{"compound": "amorphous InGaZnO4", "system": "O atom (bonded to 2 In and 1 Zn; 3.13 Å from the defect) at an O vacancy holding one H (charge -1; as H on metal; the missing O was bonded to 1 Ga and 3 Zn; nearest metals Zn at 1.8 Å, Zn at 1.9 Å, Zn at 2.0 Å, Ga at 3.0 Å and In at 3.3 Å)", "method": "LAK on r2SCAN geometries", "remark": "such values missed their lab check; a learned potential made the glass; it may ionize in a larger cell; metals trap two of the electrons, and in HSE06 such forms are almost never as stable as charge +1", "electric quadrupole coupling constant C_Q of the O-17 nucleus [MHz]": 4.03}